Calculated properties

Q: What does r2SCAN+U give for Fe6O7F5 in No. 6?
A: The K/μ is 2.16, the longitudinal sound velocity is 6.95 km s⁻¹, the shear-wave speed cs is 3.72 km s⁻¹, the Debye sound velocity vD is 4.15 km s⁻¹, the characteristic Debye temperature Θ is 558 K and the lower limit of lattice thermal conductivity is 1.6 W/(m·K).